Q: What does r²SCAN+rVV10 give for the orthorhombic GaSbTe(101) surface (Pnma)?
A: The surface energy is 0.44 J/m².

Task: estimate the r²SCAN+rVV10 result for hexagonal Hf5Ge3 (P63/mcm).
Answer: density 12.27 g/cm³, energy above competing phases 8 meV/atom, cohesive energy 6.47 eV/atom and states at Fermi level 0.36 per eV per atom

Task: estimate the DFT-r2SCAN result for Sr5Sn3 (P63/mcm) (wavelength: 633, thickness: 10).
Answer: least plasma energy over polarisations 0.47 eV, ratio of the second-greatest to the greatest of the three principal plasma energies 0.47, reflectance at 633 nm 43 %, plasmonic quality −ε1/ε2 at 633 nm 0.00, lightness L* 72 and redness a* -5

Task: estimate the hybrid HSE06, Reuss's bound at 300 K result for anti-Th3P4-type La4Bi3.
Answer: Reuss bulk modulus at 300 K by HSE06 49.8 GPa

Task: estimate the r²SCAN, quasi-harmonic to first order result for orthorhombic Y3Pd2Zn9 (Immm).
Answer: mean linear thermal expansion at 300 K by r2SCAN 16.5 10⁻⁶/K, mean linear thermal expansion from 300 to 1000 K by r2SCAN 17.1 10⁻⁶/K, mean Grüneisen parameter at 300 K by r2SCAN 1.98 and thermal pressure coefficient at 300 K by r2SCAN 4.57 MPa/K

Q: What does HSE06 with spin-orbit coupling where it matters, over all directions give for rhombohedral InGeTe (R-3m)?
A: The mean electron mass is 0.06 electron masses.

Q: What does r²SCAN with independent particles and HSE06's gap, where absorption reaches 1 per μm give for triclinic BaGa2SiS6 (P1) (remark: by direct transitions alone, 0.47 eV above the indirect gap)?
A: The photon energy at which absorption reaches 1 per μm is 4.31 eV.

Task: estimate the r²SCAN's bands fitted to HSE06's (with spin-orbit coupling) result for kesterite Cu2ZnSnS4.
Answer: band gap of the bands used, in HSE06 with spin-orbit coupling 1.31 eV

Task: estimate the DFT-r2SCAN result for tetragonal FeAlSi (I4mm) (remark: the magnetic order is undecided).
Answer: largest atomic moment 1.31 μB, magnetisation 0.00 T, size of the spin polarisation at Fermi level 0.00 % and lead of parallel spins over the best other order -4 meV per magnetic atom

Task: estimate the r²SCAN+rVV10 result for tetragonal SrCaCd (P4/nmm).
Answer: volume 35.8 Å³ per atom

Task: estimate the DFT-r2SCAN result for tetragonal Ta8Mo (I4/mmm).
Answer: energy of formation -0.04 eV per atom

Q: What does r²SCAN+U give for monoclinic Mg2VO3 (C2/m) (temperature: 300) (remark: without scattering by spins)?
A: The lattice thermal conductivity in its best direction at 300 K by the Boltzmann equation in r2SCAN+U is 27.25 W/(m K), the mean lattice thermal conductivity with one isotope of each element at 300 K by the Boltzmann equation in r2SCAN+U is 25.70 W/(m K), the lattice thermal conductivity along a at 300 K by the Boltzmann equation in r2SCAN+U is 26.51 W/(m K), the lattice thermal conductivity along b at 300 K by the Boltzmann equation in r2SCAN+U is 21.84 W/(m K) and the lattice thermal conductivity along c at 300 K by the Boltzmann equation in r2SCAN+U is 26.45 W/(m K).